Computed values

When a TiPo(101̄0) slab (P6₃/mmc) (film 9.7 angstroms in thickness) is calculated with r²SCAN, the surface energy σ is 0.48 J m-2. When a TaVB₄(112̄0) slab (P6/mmm) (film 6.1 angstroms in thickness) is calculated with optPBE-vdW (remark: doubtful: it includes the strain energy of another functional's geometry), the surface energy σ is 2.78 J m-2. When a Rh₅Al(010) slab (Cmmm) (film 11.4 angstroms in thickness) is calculated with r²SCAN, the surface energy σ is 2.38 J m-2. We ran BEEF-vdW on a TiPd₃Zn₂(110) slab (P4/mmm) (film 8.1 angstroms in thickness) (remark: doubtful: it includes the strain energy of another functional's geometry) and found that its surface energy σ is 1.44 J m-2. We ran r²SCAN on an ordered K₀.₅Li₀.₅CuCl₂(001) slab (I222) (film 4.0 angstroms in thickness) and found that its surface energy σ is 0.14 J m-2. When a Cu₂GeSSe₂(100) slab (Cmc2₁) (film 5.8 angstroms in thickness) is calculated with HSEsol+SOC (remark: doubtful: it includes the strain energy of another functional's geometry), the surface energy σ is 0.24 J m-2. When a LiMgH₃(112̄0) slab (R3̄) (film 9.9 angstroms in thickness) is calculated with PET-OMat-S+D3(BJ) (machine-learned potential), the surface energy σ is 0.82 J m-2. We ran HSE06 on the (100) surface of PtPd4Ni4 (I4/mmm) (8.0 Å film) (remark: doubtful: it includes the strain energy of another functional's geometry) and found that its surface energy σ is 1.40 J m-2. When a CoPdNi₂(112̄0) slab (P3m1) (film 3.9 angstroms in thickness) is calculated with MACE-MPA-0 (machine-learned potential), the surface energy σ is 1.91 J m-2. We ran r²SCAN on a FePt₂Ni₂(112̄0) slab (R3m) (film 5.3 angstroms in thickness) and found that its surface energy σ is 2.12 J m-2. We ran PBEsol on a NaAgCdSe₂(112̄0) slab (P3m1) (film 8.7 angstroms in thickness) and found that its surface energy σ is 0.35 J m-2. We ran PBEsol on a Sc₄Zn(101) slab (I4/mmm) (film 12.7 angstroms in thickness) and found that its surface energy σ is 1.50 J m-2. When a MgYHgTl(110) slab (F4̄3m) (film 7.6 angstroms in thickness) is calculated with SevenNet-0 (machine-learned potential), the surface energy σ is 0.52 J m-2. When a NaGaSi(112̄0) slab (P6₃/mmc) (film 6.1 angstroms in thickness) is calculated with SevenNet-0 (machine-learned potential), the surface energy σ is 0.72 J m-2. We ran PBEsol on a NaLiZnSe₂(110) slab (C2/m) (film 3.8 angstroms in thickness) and found that its surface energy σ is 0.34 J m-2. When a KAuC₂(110) slab (P4/mmm) (film 6.0 angstroms in thickness) is calculated with HSE12 (remark: doubtful: it includes the strain energy of another functional's geometry), the surface energy σ is 0.14 J m-2.